First-principles data

bond-breaking step that turns adsorbed CHNH into adsorbed CNH plus hydrogen adatom on Co/Si-terminated CoSi2(110); harmonic transition-state theory on rev-vdW-DF2 (remark: this method missed its lab check on barriers); log10 k_fwd (s⁻¹) at 200 °C 0.5; log10 k_fwd (s⁻¹) at 300 °C 2.7; log10 k_fwd (s⁻¹) at 400 °C 4.3; log10 of the reverse rate coefficient in s⁻¹ per surface site at 300 °C, for unit coverages of the reacting species 6.6
the reaction Mo(CO)4* → Mo(CO)3* + CO* on Mo(111); harmonic transition-state theory on r2SCAN+rVV10//rev-vdW-DF2 (remark: the same calculation in rev-vdW-DF2 missed its lab check on barriers); log10 k_fwd (s⁻¹) at 200 °C 12.3; log10 k_fwd (s⁻¹) at 300 °C 12.4; log10 k_fwd (s⁻¹) at 400 °C 12.5; log10 of the reverse rate coefficient in s⁻¹ per surface site at 300 °C, for unit coverages of the reacting species 10.2
reaction Ti(NH3)(Cp)* → Ti(NH2)(Cp)* + H* on N/Ti-terminated TiN(100); harmonic transition-state theory on RPBE//rev-vdW-DF2; log10 k_fwd (s⁻¹) at 200 °C 8.7; log10 k_fwd (s⁻¹) at 300 °C 9.3; log10 k_fwd (s⁻¹) at 400 °C 9.7; log10 of the reverse rate coefficient in s⁻¹ per surface site at 300 °C, for unit coverages of the reacting species 2.0
COH* → OH* + C* on the Mo/N-terminated β-Mo2N(001) surface; harmonic transition-state theory on optB88-vdW//rev-vdW-DF2 (remark: the same calculation in rev-vdW-DF2 missed its lab check on barriers); log10 k_fwd (s⁻¹) at 200 °C 12.3; log10 k_fwd (s⁻¹) at 300 °C 12.4; log10 k_fwd (s⁻¹) at 400 °C 12.5; log10 of the reverse rate coefficient in s⁻¹ per surface site at 300 °C, for unit coverages of the reacting species -0.4
the reaction SiClF2* → SiClF* + F* on Si-terminated NbSi2(10-12); harmonic transition-state theory on optB88-vdW//rev-vdW-DF2 (remark: the same calculation in rev-vdW-DF2 missed its lab check on barriers); log10 k_fwd (s⁻¹) at 200 °C 9.8; log10 k_fwd (s⁻¹) at 300 °C 10.3; log10 k_fwd (s⁻¹) at 400 °C 10.7; log10 of the reverse rate coefficient in s⁻¹ per surface site at 300 °C, for unit coverages of the reacting species 12.2
dissociation of adsorbed CH3NC(CH3)NCH2 into adsorbed CH3NC(CH3)NCH and H on Co(0001); harmonic transition-state theory on r2SCAN+rVV10//rev-vdW-DF2 (remark: the same calculation in rev-vdW-DF2 missed its lab check on barriers); log10 k_fwd (s⁻¹) at 200 °C 11.6; log10 k_fwd (s⁻¹) at 300 °C 11.9; log10 k_fwd (s⁻¹) at 400 °C 12.1; log10 of the reverse rate coefficient in s⁻¹ per surface site at 300 °C, for unit coverages of the reacting species 8.7; log10 of the fraction of gas-phase collisions with the surface that lead to reaction at 300 °C 0.0
dissociation of adsorbed AlH(Me-amd) into adsorbed AlH and adsorbed Me-amd on Al/Ir-terminated IrAl(110), Me-amd: N,N'-dimethylacetamidinate; harmonic transition-state theory on optB88-vdW//rev-vdW-DF2 (remark: the same calculation in rev-vdW-DF2 missed its lab check on barriers; a bond is so stretched that an adsorbate may be little more than its pieces); log10 k_fwd (s⁻¹) at 200 °C -3.0; log10 k_fwd (s⁻¹) at 300 °C -0.8; log10 k_fwd (s⁻¹) at 400 °C 0.7
reaction AlH2(acac)* → AlH(acac)* + H* on Al/Ni-terminated NiAl(110), acac: acetylacetonate; harmonic transition-state theory on RPBE//rev-vdW-DF2; log10 k_fwd (s⁻¹) at 200 °C 12.5; log10 k_fwd (s⁻¹) at 300 °C 12.7; log10 k_fwd (s⁻¹) at 400 °C 12.8; log10 of the reverse rate coefficient in s⁻¹ per surface site at 300 °C, for unit coverages of the reacting species 11.6; log10 of the fraction of gas-phase collisions with the surface that lead to reaction at 300 °C 0.0
the reaction CF2* → CF* + F* on Rh(211); harmonic transition-state theory on rev-vdW-DF2 (remark: this method missed its lab check on barriers); log10 k_fwd (s⁻¹) at 200 °C 6.4; log10 k_fwd (s⁻¹) at 300 °C 7.5; log10 k_fwd (s⁻¹) at 400 °C 8.3; log10 of the reverse rate coefficient in s⁻¹ per surface site at 300 °C, for unit coverages of the reacting species -0.1
conversion of surface-bound IrCl(CO)3 and Zn(C2H5) into surface-bound Zn(C2H5)Cl and Ir(CO)3 on Ir(111); harmonic transition-state theory on RPBE//rev-vdW-DF2 (remark: no saddle, and the path may rise further); log10(kf/s⁻¹) at 200 °C, per site at unit coverages 13.0; log10(kf/s⁻¹) at 300 °C, per site at unit coverages 13.1; log10(kf/s⁻¹) at 400 °C, per site at unit coverages 13.1
the reaction RuCp2* → Ru(cyclo[CCHCHCHCH])(Cp)* + H* on Ru(0001) precovered with 10.1 H per nm², 1.59 nm² cell; harmonic transition-state theory on r2SCAN+rVV10//rev-vdW-DF2 (remark: the same calculation in rev-vdW-DF2 missed its lab check on clean surfaces' barriers; the search may have missed a lower arrangement of the layer; may be too fast, as any rise to the separated fragments isn't counted); log10 k_fwd (s⁻¹) at 200 °C 12.7; log10 k_fwd (s⁻¹) at 300 °C 12.7; log10 k_fwd (s⁻¹) at 400 °C 12.7
dissociation of adsorbed SiH2Cl2 into adsorbed SiH2Cl and Cl on W(110); harmonic transition-state theory on optB88-vdW//rev-vdW-DF2 (remark: the same calculation in rev-vdW-DF2 missed its lab check on barriers; it probably has a faster way to split); log10 k_fwd (s⁻¹) at 200 °C 12.5; log10 k_fwd (s⁻¹) at 300 °C 12.6; log10 k_fwd (s⁻¹) at 400 °C 12.6; log10 of the reverse rate coefficient in s⁻¹ per surface site at 300 °C, for unit coverages of the reacting species 5.8; log10 of the fraction of gas-phase collisions with the surface that lead to reaction at 300 °C 0.0
dissociation of adsorbed CHNH2 into adsorbed NH2 and CH on the Si-terminated TaSi2(10-12) surface; harmonic transition-state theory on r2SCAN+rVV10//rev-vdW-DF2 (remark: the same calculation in rev-vdW-DF2 missed its lab check on barriers; the surface itself rearranges); log10 k_fwd (s⁻¹) at 200 °C 3.8; log10 k_fwd (s⁻¹) at 300 °C 5.4; log10 k_fwd (s⁻¹) at 400 °C 6.6
SiCl2I* -> SiCl2* + I* on PtSi(011) with Si termination, in the b < a < c setting; harmonic transition-state theory on r2SCAN+rVV10//rev-vdW-DF2 (remark: the same calculation in rev-vdW-DF2 missed its lab check on barriers); log10 k_fwd (s⁻¹) at 200 °C 10.6; log10 k_fwd (s⁻¹) at 300 °C 11.0; log10 k_fwd (s⁻¹) at 400 °C 11.2; log10 of the reverse rate coefficient in s⁻¹ per surface site at 300 °C, for unit coverages of the reacting species 7.2
elementary step SiBrCl3* + * → SiCl3* + Br* on C54-TiSi2(111) with Si termination; harmonic transition-state theory on rev-vdW-DF2 (remark: this method missed its lab check on barriers); log10 k_fwd (s⁻¹) at 200 °C 8.0; log10 k_fwd (s⁻¹) at 300 °C 8.8; log10 k_fwd (s⁻¹) at 400 °C 9.4; log10 of the reverse rate coefficient in s⁻¹ per surface site at 300 °C, for unit coverages of the reacting species 0.4; log10 of the fraction of gas-phase collisions with the surface that lead to reaction at 300 °C -4.5
reaction Ni(iPr-dad)2* → Ni(CH3CH(CH3)NCHCHNC(CH3)CH3)(iPr-dad)* + H* on Ni/Si-terminated NiSi(111) precovered with 13.0 Si per nm², 1.54 nm² cell, iPr-dad: 1,4-diisopropyl-1,4-diazabutadiene; harmonic transition-state theory on rev-vdW-DF2 (remark: this method missed its lab check on clean surfaces' barriers; the search may have missed a lower arrangement of the layer); log10 k_fwd (s⁻¹) at 200 °C 7.2; log10 k_fwd (s⁻¹) at 300 °C 8.0; log10 k_fwd (s⁻¹) at 400 °C 8.5; log10 of the fraction of gas-phase collisions with the surface that lead to reaction at 300 °C -0.9